Relaxed structures from a DFT study of C on N's site next to Ga on Al's site in AlN (P63mc)

They can include metastable forms, forms that only their symmetry keeps from distorting, and reference structures, such as a clean host or a free molecule. Many lattices were held, and may come from another functional. Learned potentials proposed many of the starting structures, and made any amorphous part.

A supercell with the defect (79 Al, 1 C, 1 Ga and 79 N atoms, net moment 1 μB), relaxed in HSE06:
160
Lattice="-12.4285 0 0 6.2142 -5.3817 9.9579 -1.5536 13.4542 0" pbc="T T T"
Al -12.43 1.794 0.004
Al -9.319 1.794 0.001
Al -6.215 1.793 0
Al -3.113 1.791 0
Al -10.877 4.476 0.006
Al -7.77 4.484 0.002
Al -4.666 4.483 -0.001
Al -9.319 7.181 0.006
Al -6.221 7.173 0.002
Al -10.869 9.876 0.001
Al -7.769 9.868 0.004
Al -4.663 9.868 0
Al -1.56 9.878 0.007
Al -12.427 12.562 0.002
Al -9.318 12.56 0
N -10.872 -0.889 1.903
N -7.755 -0.888 1.901
N -4.66 -0.899 1.9
N -1.561 -0.889 1.899
N -9.311 1.78 1.902
N -6.212 1.793 1.902
N -3.117 1.782 1.9
N -0.003 1.786 1.903
N -10.856 4.41 1.892
N -1.575 4.44 1.892
N -7.763 4.481 1.905
N -4.665 4.48 1.902
N -9.251 7.196 1.891
N -6.209 7.175 1.901
N -3.139 7.17 1.894
N -10.847 9.909 1.897
N -7.76 9.871 1.903
N -4.658 9.866 1.901
N -1.565 9.904 1.901
C -0.001 7.192 1.966
Al -10.873 0.902 2.49
Al -7.759 0.897 2.493
Al -4.664 0.89 2.492
Al -1.559 0.899 2.489
Al -9.306 3.567 2.496
Al -6.214 3.584 2.493
Al -3.122 3.567 2.491
Al -0.001 3.579 2.49
Al -1.62 6.223 2.461
Ga -10.836 6.256 2.527
Al -7.747 6.276 2.497
Al -4.673 6.274 2.491
Al -9.314 8.977 2.492
Al -6.21 8.969 2.488
Al -3.1 8.969 2.485
Al 0.015 9.059 2.487
Al -10.863 11.686 2.491
Al -7.763 11.661 2.49
Al -4.66 11.66 2.488
Al -1.561 11.684 2.49
N -9.319 -1.788 4.392
N -6.212 -1.794 4.392
N -3.107 -1.793 4.39
N -0.002 -1.786 4.391
N -7.765 0.897 4.396
N -4.663 0.897 4.395
N -1.557 0.9 4.391
N 1.553 0.9 4.391
N -9.316 3.583 4.397
N -6.213 3.587 4.396
N -3.108 3.586 4.392
N 0.003 3.588 4.392
N -7.759 6.278 4.398
N -4.659 6.278 4.392
N -1.554 6.276 4.375
N -9.318 8.97 4.394
N -6.212 8.969 4.39
N -3.104 8.971 4.386
N 0.003 8.986 4.396
N 1.578 6.266 4.486
Al -7.765 -0.898 4.979
Al -4.66 -0.898 4.981
Al -1.556 -0.894 4.979
Al 1.553 -0.895 4.979
Al -9.321 1.791 4.98
Al -6.214 1.794 4.984
Al -3.109 1.793 4.982
Al -0.002 1.793 4.978
Al -7.767 4.485 4.983
Al -4.659 4.485 4.98
Al -1.55 4.481 4.977
Al 1.559 4.468 5.003
Al -9.303 7.18 5.004
Al -6.209 7.177 4.983
Al -3.105 7.179 4.973
Al 0.003 7.18 4.967
Al -7.764 9.866 4.979
Al -4.659 9.866 4.976
Al -1.556 9.874 4.978
Al 1.561 9.871 4.983
N -6.212 -3.587 6.88
N -3.106 -3.588 6.877
N -0.001 -3.585 6.878
N 3.108 -3.589 6.882
N -7.77 -0.902 6.878
N -4.661 -0.896 6.883
N -1.555 -0.897 6.878
N 1.551 -0.897 6.878
N -6.219 1.794 6.891
N -3.112 1.794 6.884
N -0.005 1.793 6.879
N 3.101 1.793 6.879
N -7.771 4.487 6.884
N -4.66 4.487 6.88
N -1.554 4.485 6.878
N 1.553 4.474 6.898
N -9.313 7.181 6.898
N -6.211 7.177 6.882
N -3.104 7.176 6.874
N -0.004 7.178 6.875
Al -6.215 -1.795 7.468
Al -3.106 -1.795 7.468
Al -0.002 -1.793 7.469
Al 3.102 -1.796 7.467
Al -7.781 0.89 7.454
Al -4.662 0.896 7.469
Al -1.556 0.895 7.469
Al 1.547 0.896 7.467
Al -6.215 3.598 7.46
Al -3.107 3.59 7.469
Al -0.003 3.585 7.475
Al 3.108 3.586 7.476
Al -7.763 6.282 7.476
Al -4.657 6.283 7.468
Al -1.552 6.28 7.467
Al 1.553 6.28 7.461
Al -6.212 8.972 7.47
Al -3.106 8.97 7.466
Al -0.002 8.969 7.465
Al 3.109 8.974 7.475
N -4.66 -4.48 9.37
N -1.553 -4.483 9.366
N 1.55 -4.486 9.367
N 4.659 -4.479 9.373
N -6.218 -1.794 9.366
N -3.107 -1.793 9.365
N -0.004 -1.794 9.369
N 3.098 -1.798 9.365
N -4.674 0.901 9.384
N -1.559 0.895 9.365
N 1.543 0.894 9.365
N 4.634 0.885 9.354
N -6.218 3.603 9.365
N -3.109 3.591 9.367
N -0.004 3.586 9.374
N 3.108 3.588 9.375
N -7.766 6.286 9.373
N -4.659 6.286 9.366
N -1.554 6.279 9.368
N 1.552 6.28 9.366
Al -6.255 1.801 9.882
Al 4.652 -0.912 9.953
Al 3.089 1.793 9.956
Al -0.001 7.175 9.956
Al 3.104 7.179 9.956
